PtTaTiW (P4mm)
functional: HSE06 hybrid DFT
remark: doubtful: it includes the strain energy of another functional's geometry
energy of formation: -0.5 eV/atom

CaCd₂S₅Zn₂ (R3m)
functional: HSE06 hybrid DFT
calculated smallest direct gap: 2.425 eV

AlIn₂P₃ (P-3m1)
functional: DFT (PBEsol)
resistivity times mean free path, ρλ (along c): 10.88 10⁻¹⁶ Ω m²

CuPt (Pm-3m)
functional: r2SCAN meta-GGA
lattice constant a: 2.992 Å
density: 16.04 g/cm³
mean distance to the nearest neighbour: 2.591 Å
measured: CuPt (hongshiite, R-3m): density 15.63 g/cm³